Compound, System, Functional, Remark, d(Cl–Ti_surf) [Å], Height h above the top non-H atom of the adsorbate-free slab [Å]
"TiSi2(001) (Strukturbericht C54, clean surface)", "Cl atom (bonded to Ti of the surface; one of 2 alike) of reacted MoOCl4 (split into Cl2Mo (on Si and Ti), O (on Si and Ti) and 2 × Cl (on Ti)), surface coverage 0.64 nm⁻²", r2SCAN+rVV10, "the thin slab distorts; the surface is metastable, as it has a lower form; other products may be lower", 2.26, 2.4